First-principles data

When tetragonal K₂NpBr₂Cl₄ (space group I4/mmm) is calculated with r2SCAN+U, the band centre from the valence band top (filled shells, Br 4p) is -1.21 eV, the electrons per atom (filled shells, Cl 3p) is 5.4 and the band centre from the valence band top (filled shells, Cl 3p) is -1.71 eV.

We ran r2SCAN+rVV10 shifted to the HSE06 gap on NOBr (space group P21/c) and found that its refractive index at 589 nm (along b) is 2.57, its refractive index at 589 nm (at 56° from c) is 3.17 and its refractive index at 589 nm (at 33° from a) is 3.33.

We ran r²SCAN on MgRh2Sn (space group P4/mmm) and found that its nearest neighbours (Mg–Rh) is 2.73 Å and its nearest neighbours (Rh–Sn) is 2.73 Å.

We ran r²SCAN on orthorhombic Y₃RhPt₂Al₂Sn (space group Amm2) and found that its absorption of a small sphere in water (400 to 700 nm) is 15 μm²/μm³ and its absorption of a small sphere in water (700 to 1350 nm) is 7.1 μm²/μm³.